Simulation summary

According to r2SCAN+rVV10, Ag2Hg2PdF18 (P-3) has a G of 7 GPa and a Young's modulus E of 18 GPa.